DFT (PBEsol) predicts that PtPb (P63/mmc) has a near-Fermi-level density of states (DOS, window half-width ≈ 0.4 eV) of 0.452 states/eV per atom.

DFT (PBE) predicts that the rock salt YBi (001) surface (thickness t = 9.5 Å) has a surface formation energy of 0.49 J m⁻².

DFT (PBEsol) predicts that a (10-10) surface slab of KSnAs (thickness of about 7 Å, with substitution of the outermost As by Sb) has a ⟨d_NN⟩ of 2.909 Å, a vertical height h between the lowest and highest atoms of 6.575 Å and a substituent–host nearest-neighbor distance in the film of 2.830 Å.

rigid-ion Morse (force field) predicts that Ba2TiSnO6 (P4mm) (remark: doubtful) has a mean atomic volume of 13.4 Å^3/atom.